Simulation summary

## zinc-blende carborundum, Ga at the Si position, 3C polytype, charge 0, spin 1/2, about C3v symmetry, nucleus: C with 3 Si at 1.85 to 1.87 Å and 1 Ga at 1.98 Å, 3.29 Å from the atom with the most spin, mean of 3 alike
r²SCAN on HSE06 geometries results
remark: in a test radical the isotropic part was over 25% off the all-electron value
carbon-13 contact hyperfine coupling: 5.44 MHz
¹³C anisotropic hyperfine parameter b (A∥ = a + 2b): 4.95 MHz